Within PBEsol on r2SCAN+rVV10 geometries, (In, W) co-doped rutile TiO2 with 2 In and 1 W on Ti sites in 8 formula units (most stable configuration found, fully relaxed cell, orthorhombic Imm2, parent rutile axes with a ≤ b) (remark: this method missed its lab check) is found to have an optical permittivity along a of 5.84, an optical permittivity along b of 5.84 and an optical permittivity along c of 6.56.

N on O's site next to a vacancy of In in InGaZnO4 in P2/m (Ga and Zn ordered in rows, charge 0, spin 1, on the In site with 6 O at a mean 2.19 Å and the O site with 1 Ga and 3 In at a mean 2.15 Å, about C1 symmetry, nucleus: O with 2 Ga at 1.87 to 2.19 Å and 2 Zn at 1.95 to 1.97 Å, 3.06 Å from the atom with the most spin) was studied in DD-PBE0 on HSE06 geometries, where its isotropic ¹⁷O hyperfine coupling a equals -5.76 MHz, its axial ¹⁷O hyperfine coupling b (A∥ = a + 2b) equals -1.75 MHz and its net spin on the atom (in its Voronoi cell) equals 0.020 electrons.

Within detailed balance with unit sticking on optB88-vdW//rev-vdW-DF2, CH3CCH adsorbed on Al-terminated θ-CuAl2(001) (remark: the same calculation in rev-vdW-DF2 missed its lab check on binding energies) is found to have a log10 of the desorption rate constant in s⁻¹ (200 °C) of -6.3, a log10 of the desorption rate constant in s⁻¹ (300 °C) of -2.3 and a log10 of the desorption rate constant in s⁻¹ (400 °C) of 0.6.

Within PBEsol + dilute-defect thermodynamics, Si vacancy in PdSi in Pnma (remark: not checked against measurements) is found to have an effective formation energy at low temperature (stoichiometric crystal) of 0.95 eV.

An In atom (bonded to 4 O; to 5 O without the defect; 2.50 Å from the defect) at an O vacancy (charge 0; the missing O was bonded to 1 In, 1 Ga and 2 Zn; nearest metals Ga at 1.4 Å, Zn at 1.4 Å, In at 2.5 Å, Zn at 2.7 Å and Zn at 3.4 Å) in amorphous In-Ga-Zn oxide (In:Ga:Zn = 1:3:2) was studied in HSE06 on r2SCAN geometries (remark: such values missed their lab check, which had only other elements; a learned potential made the glass), where its quadrupole coupling C_Q of ¹¹⁵In equals -234 MHz.

Within r²SCAN, a Ga atom (bonded to 4 O; 3.29 Å from the defect) at an O vacancy holding one H (charge -1; as H on metal; the missing O was bonded to 3 Ga; nearest metals Ga at 1.4 Å, Ga at 1.6 Å, Ga at 2.2 Å, Ga at 3.4 Å and Zn at 3.4 Å) in amorphous gallium-zinc oxide (2:1 Ga:Zn) (remark: not checked against measurements; a learned potential made the glass; metals trap two of the electrons, and in HSE06 such forms are almost never as stable as charge +1; without the cell's charged background, about 0.2 eV higher per unit of positive charge; with the core hole its sign may differ) is found to have an initial-state Ga 1s binding-energy shift (relative to its element's mean in the defect-free film) of -0.24 eV and an initial-state Ga 1s binding-energy shift (relative to the same atom without the defect) of -0.41 eV.

Within HSE06 + Boltzmann transport with a constant mean free path, LuPt2B in P6222 (r2SCAN structure) (remark: not checked against measurements) is found to have a transverse orbital magnetoresistance Δρ/ρ (averaged over three axes, with field times mean free path at 100 T nm) of 2.6 %, a transverse orbital magnetoresistance Δρ/ρ (averaged over three axes, with field times mean free path at 1000 T nm) of 110 %, a longitudinal orbital magnetoresistance Δρ/ρ (averaged over three axes, with field times mean free path at 100 T nm) of 0.71 % and a longitudinal orbital magnetoresistance Δρ/ρ (averaged over three axes, with field times mean free path at 1000 T nm) of 15 %.

Hf0.5Zr0.5O2 (polar orthorhombic, Pca2_1) co-doped with Y on 6.25% and Sc on 6.25% of cation sites, with charge-compensating vacancies on 3.12% of the O sublattice (σ = 0, Hf14Zr14Y2Sc2O62 SQS (one configuration), homogeneous P reversal through P4_2/nmc) was studied in r2SCAN+rVV10 (remark: not checked against measurements; the polar phase is strongly distorted), where its energy of the reversed state relative to the start, with the dopants left in place equals 15.4 meV per formula unit and its spontaneous polarization (half the charge switched along c) equals 36.3 μC/cm².

Within transition-state theory on ωB97M-V//r2SCAN+rVV10, the reaction [C2H3O2]* + HfCl4 → Cl* + [C2H3O2]HfCl3 at a full inhibitor layer of acetic acid (bound by AcOH + OH* → C2H3O2* + H2O; 3.4 per nm²) on amorphous SiO2 film surface with an areal OH density of 4.1/nm² (in-plane cell area 1.45 nm², pressure of the gas 10 Pa) (remark: not checked against measurements; an unconfirmed saddle; one patch of a glass that a learned potential made; the slab has a lower form; with estimated vibrations) is found to have a log10 of the rate constant of the reaction from the adsorbed state in s⁻¹ (250 °C) of 1.5.

HF adsorbed on the Rh(111) surface precovered with 6.0 × 10^14 N atoms/cm² (lateral cell area: 1.01 nm²) was studied in optB88-vdW//rev-vdW-DF2 (remark: the same calculation in rev-vdW-DF2 missed its lab check on clean surfaces; the layer rearranges into a lower form than its reference), where its adsorption energy (negative if bound) equals -0.25 eV and its change in adsorption energy from the clean surface (positive if weaker) equals -0.04 eV.

A Ga atom (bonded to 4 O; 3.52 Å from the defect) at interstitial H (charge -1; as a hydroxyl; nearest metals Ga at 2.3 Å, In at 2.6 Å, Ga at 2.7 Å, In at 3.0 Å and Ga at 3.5 Å) in amorphous indium-gallium oxide (2:1 In:Ga) was studied in HSE06 on r2SCAN geometries (remark: such values missed their lab check; a learned potential made the glass; it may ionize in a larger cell; metals trap two of the electrons, and in HSE06 such forms are almost never as stable as charge +1; includes a lasting rearrangement of the glass), where its quadrupole coupling C_Q of ⁷¹Ga equals 33.2 MHz.

Within optB88-vdW//rev-vdW-DF2, the reaction [CH3][N]1[SiH]2[N]([CH3])[C]12[CH3]* → cyclo[C(CH3)(NCH3)N(CH3)SiH]* on Ir(111) (remark: the same calculation in rev-vdW-DF2 missed its lab check; it probably has a faster way to split; further bonds break past the saddle; the top lies below the separated reactants or products) is found to have an energy of the transition state relative to the gas-phase reactant of -3.51 eV.

Within r²SCAN, Sn-doped InP (F-43m, 7.3×10²⁰ cm⁻³, 3.7% of In sites substituted) (neutral dopants in a periodic supercell, lattice constants fixed at the undoped r2SCAN+rVV10 values, without SOC) (remark: the same calculation in HSE06 missed its lab check; the Fermi level is uncertain; the sampled k-points may miss some valleys) is found to have a Fermi level above the valence band edge of 1.976 eV and a rise of the absorption edge of 0.986 eV.

an isolated pair of neutral Na and Mg atoms (lowest electronic state found) was studied in scalar-relativistic r2SCAN, where its energy of the next electron configuration found above the lowest (1 Å apart) equals 0.33 eV, its energy of the next electron configuration found above the lowest (1.1 Å apart) equals 0.26 eV, its energy of the next electron configuration found above the lowest (1.2 Å apart) equals 0.23 eV, its energy of the next electron configuration found above the lowest (1.3 Å apart) equals 0.20 eV, its energy of the next electron configuration found above the lowest (1.4 Å apart) equals 0.18 eV and its energy of the next electron configuration found above the lowest (1.5 Å apart) equals 0.14 eV.

Within PBE0-D3(BJ), the gas-phase reaction AlMe3(C2H4) → AlMe3 + C2H4 (remark: a ligand is only loosely held) is found to have a Al-C distance to the leaving ligand in the reactant of 2.636 Å, a total Wiberg-Mayer bond order to the leaving ligand of 0.24, a Bader charge on the leaving ligand in the reactant of 0.01 e and an electronic dissociation energy to unrelaxed fragments of 51 kJ/mol.

Within DD-RSH-CAM, W replacing Ta in ferroelectric LiTaO3 in #161 (remark: this charge state isn't settled) is found to have a distance from the W atom to its nearest neighbour, O (charge -2) of 2.05 Å, a displacement of the W atom from the lattice site (charge -2) of 0.10 Å, a distance from the W atom to its nearest neighbour, O (charge -3) of 2.06 Å and a displacement of the W atom from the lattice site (charge -3) of 0.09 Å.

Within PBE0-D3(BJ)//ωB97X-D3(BJ), gaseous MoO(Me-amd) (name: (N,N'-dimethylacetamidinato)oxomolybdenum) (remark: the doublet is spin-contaminated, so the true gap may differ much) is found to have an electronic energy of the doublet relative to the quartet of 0.46 eV.

Na replacing Ga in GaN (M_tot = 3 μ_B at q = +1, M_tot = 2 μ_B at q = 0) was studied in r²SCAN (remark: the spin is unsure), where its mass-weighted displacement ΔQ between the charge states (+1/0) equals 1.14 amu^½ Å and its largest displacement of an atom between the charge states (+1/0) equals 0.07 Å.

Within ωB97M-V//ωB97X-D3(BJ), the gas-phase dissociation MoOCl(OMe)⁺ → MoOCl⁺ + OCH3 (remark: not checked against measurements) is found to have a dissociation energy at 0 K of 4.02 eV.

An Au–Si defect pair (Au_{Si}–Si_{i}) in Si (charge state -1, C_3v symmetry) was studied in PBEsol at r2SCAN's lattice, where its bond length Si-Au (at the defect, 64-site cell, one k-point) equals 2.356 Å.

H elimination from the CH3CH(CH2)CH3 ligand of Ta(CH3CH(CH2)CH3)(CH3)3Cl* to give Ta(CH3C(CH2)CH3)(CH3)3Cl* and H* on Al-terminated Al3Ta(110) was studied in harmonic transition-state theory on optB88-vdW//rev-vdW-DF2 (remark: the same calculation in rev-vdW-DF2 missed its lab check on barriers; further bonds break past the saddle), where its log10 of the forward rate constant in s⁻¹ (200 °C) equals 3.2, its log10 of the forward rate constant in s⁻¹ (300 °C) equals 5.0, its log10 of the forward rate constant in s⁻¹ (400 °C) equals 6.3 and its log10 of the backward rate constant in s⁻¹ (300 °C, per site at unit coverages) equals 9.7.

Within DD-RSH-CAM, an Ag interstitial in polar orthorhombic HfO2 in #29 (remark: a lower state may be missing; the carriers may be the host's own; less sure for a partly filled d or f shell; this method missed its lab check) is found to have a transition level above valence band (+3/+2) of 1.15 eV, a transition level below conduction band (+3/+2) of 5.95 eV, a transition level above valence band (+2/+1) of 1.83 eV, a transition level below conduction band (+2/+1) of 5.27 eV, a transition level above valence band (+1/-1) of 5.27 eV and a transition level below conduction band (+1/-1) of 1.84 eV.

Within r2SCAN-D4//ωB97X-D3(BJ), the gas-phase dissociative ionization e⁻ + In(O)Me → InMe⁺ + O + 2 e⁻ (remark: not checked against measurements) is found to have a thermochemical threshold energy at 0 K of 10.87 eV.

Within r²SCAN, an In atom (bonded to 4 O and 1 H; to 5 O without the defect; 1.88 Å from the defect) at interstitial H (charge -1; as H on metal; nearest metals Zn at 1.7 Å, In at 1.9 Å, Zn at 2.7 Å, Ga at 2.9 Å and Zn at 3.4 Å) in amorphous phase of In-Ga-Zn-O with 1:1:2 cation stoichiometry (remark: not checked against measurements; a learned potential made the glass; usually not the lowest form at this charge; includes a lasting rearrangement of the glass; without the cell's charged background, about 0.2 eV higher per unit of positive charge; with the core hole its sign may differ) is found to have an initial-state In 1s binding-energy shift (relative to its element's mean in the defect-free film) of -0.07 eV and an initial-state In 1s binding-energy shift (relative to the same atom without the defect) of 0.15 eV.

Within detailed balance with unit sticking on RPBE//rev-vdW-DF2, AlH(N(CH3)2)2 adsorbed on Al-terminated RuAl(100) (remark: the same calculation in rev-vdW-DF2 missed its lab check on binding energies) is found to have a log10 of the desorption rate constant in s⁻¹ (200 °C) of 0.1, a log10 of the desorption rate constant in s⁻¹ (300 °C) of 3.5 and a log10 of the desorption rate constant in s⁻¹ (400 °C) of 5.9.

Within ωB97M-V/SMD//B3LYP-D4, the first transition state in the aqueous cleavage of the Si-N bond of Si(NH2)3-N(SiH3)2 (a cluster model of silicon nitride) by NH3 (3 further explicit waters, etchant at 1 mol/L, associative path; at this point: Si-O forms and H transfer) is found to have a Si-N Wiberg bond order (bond to the leaving group) of 0.73, an intrinsic atomic orbital charge on the central Si of 1.73 e, an intrinsic atomic orbital charge on the leaving N of -1.33 e and a Si-O Wiberg bond order (forming bond) of 0.12.

Within ωB97M-V//ωB97X-D3(BJ), gaseous SiHClBr (name: bromochlorosilyl radical) is found to have an adiabatic ionization energy of 7.61 eV.

Pd replacing Al in α-Al2O3 in #167 (M_tot = 1 μ_B at q = -2, M_tot = 0 μ_B at q = -3) was studied in DD-r2SCAN + one-dimensional multiphonon theory with HSE06 coupling (remark: other routes probably dominate; such values missed their lab check badly, and real capture can be far faster), where its direct multiphonon capture cross-section at 300 K (electron capture at charge -2) equals 1.5e-21 cm².

dissociative electron attachment to gas-phase Ti(SH)2 forming SH⁻ and Ti(SH) was studied in r2SCAN-D4//ωB97X-D3(BJ) (remark: not checked against measurements), where its thermochemical threshold energy at 0 K equals 1.51 eV.

an adsorbed nickel cluster of 2 atoms on single-layer MoSe2 (lowest-lying isomer found, unreacted with the support) was studied in HSE06+D3(BJ)//r2SCAN+rVV10 (remark: the same calculation in r2SCAN+rVV10 missed its lab check; rests on an intact structure that is metastable against reacting with the surface), where its binding energy per atom against isolated adatoms (positive if bound) equals -0.18 eV, its energy to detach one atom as an isolated adatom equals -0.36 eV and its binding energy per atom against free atoms (positive if bound) equals 1.94 eV.

Within LAK on r2SCAN geometries, C-doped InAs (F-43m, 5.6×10²⁰ cm⁻³, 3.12% of As sites substituted) (neutral dopants in a periodic supercell, lattice constants fixed at the undoped r2SCAN+rVV10 values, without SOC) (remark: not checked against measurements) is found to have a band velocity relative to the undoped band's (corrected for the array's band folding, at the Fermi surface) of 0.97, a spectral weight kept by the unfolded band (at the Fermi surface) of 97 %, a share of the band on C (at the Fermi surface) of 1.9 % and a share of the band on the replaced atom before doping (at the Fermi surface) of 2.3 %.

Within scalar-relativistic ωB97M-V, an isolated C⁰–Ru⁰ atom pair (vs. E_cm, classical scattering on the repulsive part of V(r), lowest state found) (remark: not checked against measurements) is found to have a momentum-transfer cross section (at 100 eV) of 2.29 Å², a momentum-transfer cross section (at 300 eV) of 1.43 Å², a momentum-transfer cross section (at 1000 eV) of 0.686 Å² and a momentum-transfer cross section (at 3000 eV) of 0.302 Å².